Simulation summary

crystal  symmetry  case  measured  functional  result
molybdenum diselenide  -  nanosheet, in-plane uniaxial ε = +2.4%, ⊥ shortest lattice translation, other dimensions kept constant  -  HSE03  calculated energy band gap 1.75 eV
α-MnTe  P63/mmc  spins alternating (0001) planes  MnTe (hP4, P63/mmc): a = 4.14 Å; MnTe (hexagonal, P63/mmc): density = 6 g/cm³ (298 K)  PBE  a-axis length 4.099 Å; c 6.447 Å; ρ 6.463 g/cc; average nearest-neighbor distance ⟨dNN⟩ 2.863 Å
InAl2As2Sb  Imm2  -  -  PBE+D3(BJ)  ΔHf -0.22 eV/atom
TiTaCo6  P4/mmm  -  -  PBEsol  DOS near EF (about ±0.2 eV) 1.130 states/eV per atom